1. Ru(EtCp)2 + H2O thermal ALD of Ru on an Ru(10-11) substrate, doses: 10 Pa for 2 s then 100 Pa for 10 s, with 5 s purges: a mean-field microkinetic model on rev-vdW-DF2 (worse than guessing on published processes) (remark: this model missed its lab check; the model has no sink for the precursor's carbon, so any that stays limits growth; no growth of Ru, with solid RuO2 favoured; that may be false, as this functional puts deposition too far uphill) net Ru deposition per ALD cycle at 200 °C 0.00 atoms/nm²
2. gallium nitride, Mg(Ga)–Be(Ga) pair, charge -1, spin 1/2, about C1 symmetry, nucleus: N with 1 Be at 1.83 Å and 3 Ga at 1.94 to 1.96 Å, 2.79 Å from the atom with the most spin: HSE06 (remark: the sign means little, as η is near 1) ¹⁴N NQCC -0.65 MHz, asymmetry of the EFG tensor 0.98
3. indium phosphide, O(P)–N(P) pair, charge -1, C1 but nearly Cs symmetry, atom: the defect's O, with 3 In as neighbours: r2SCAN largest eigenvalue of the on-site force-constant matrix (all other atoms held fixed) 10.6 eV/Å², self-force constant along the middle principal axis with the rest of the lattice frozen 7.96 eV/Å², on-site IFC (softest axis, other atoms fixed) 1.27 eV/Å²
4. C-type scandium oxide, Zr–vacancy pair moving on the Sc sublattice, path: the lowest for long-range travel, charge -2: r2SCAN (remark: not checked against measurements) activation energy for migration 2.93 eV
5. 4H-silicon carbide, complex of Si-site vanadium and C-site S, 4H polytype, charge +1, spin 1, on the quasi-cubic site of C and the quasi-cubic site of Si, about C3v symmetry, nucleus: C with 4 Si at 1.93 to 1.95 Å and 1 V at 2.48 Å, 2.48 Å from the atom with the most spin: HSE06 ¹³C hyperfine A-tensor eigenvalue closest to zero -2.34 MHz, ¹³C hyperfine principal value A_2 (intermediate in magnitude) -3.20 MHz, largest-magnitude principal component of the carbon-13 HFC tensor -3.20 MHz, core-polarization correction to the ¹³C Fermi-contact hyperfine coupling -0.64 MHz
6. one P atom on a free-standing hexagonal BN monolayer with one N atom and its three nearest neighbours removed and the 6 atoms at the pore edge replaced by O: RPBE-D3(0) on r2SCAN+rVV10 geometries (remark: r2SCAN+rVV10 missed the one such barrier measured; the atom probably desorbs more easily than it passes; assumes that the spin changes freely; partly strain, at r2SCAN+rVV10's lattice constant) activation energy for crossing the sheet from the site where it lands 2.16 eV
7. SiO2 glass with six Si atoms per OH group (represented by Si36O75H6), one NO molecule, at one cell's bottleneck, in a ring of 6 Si and 6 O atoms, centred 1.96 Å from the nearest atom of the undisturbed glass, closest contact N to O 2.40 Å: r2SCAN+rVV10 (remark: the glass is a bond-switching model; the search can miss sites where the gas takes an electron or reacts) hop distance over the barrier 5.6 angstrom, maximum host-atom displacement between the endpoints of the migration step 0.3 angstrom, migration energy E_m for that individual jump from its shallower side, computed with coarser settings 0.96 eV, saddle-point energy of that single hop relative to its lower-energy endpoint (lower-precision settings) 1.32 eV
8. monoclinic ZrO2 in P21/c, Ge on Zr's site next to Sc on Zr's site, charge 0, spin 1/2, about C1 symmetry, nucleus: Zr with 7 O at 2.04 to 2.32 Å, 3.68 Å from the atom with the most spin: HSE06 (remark: a lower, rearranged state exists; the isotropic part is numerically unsure by about 3 MHz; the isotropic part lacks core polarization) zirconium-91 principal hyperfine coupling (smallest in magnitude) 0.19 MHz, intermediate-magnitude principal value of the ⁹¹Zr hyperfine tensor 3.30 MHz, ⁹¹Zr hyperfine interaction tensor eigenvalue of greatest magnitude 3.71 MHz